When palladium on the nickel site (Pd_Ni) (next to 10 Al and 2 Ni) in Ni3Al4 (space group No. 12) (x_Pd = 8.33%) is calculated with DFT-PBEsol, the mean density of states in a window of roughly ±0.4 eV centred on EF is 0.262 states/eV per atom.